{"compound": "Mg3In3Si2 (magnesium indium silicide)", "space_group": "Pm", "method": "DFT-PBE", "average distance between Si and its 9 nearest neighbours [Å]": 2.909}